Computed values

a-InGaZnO4 (low density, 4.75 g/cc), O atom (bonded to 3 In and 1 Zn; 2.90 Å from the defect) at an O vacancy (charge 0; the missing O was bonded to 2 In and 1 Ga; nearest metals In at 1.5 Å, Ga at 1.9 Å, Zn at 3.0 Å, In at 3.1 Å and Ga at 3.4 Å) | r2SCAN meta-GGA (remark: not checked against measurements; a learned potential made the glass; includes a lasting rearrangement of the glass; with the core hole its sign may differ) | initial-state oxygen 1s core-electron binding energy minus its mean value in the film without defects: -0.13 eV | O 1s binding energy shift in the initial-state approximation, relative to the same atom without the defect: -0.18 eV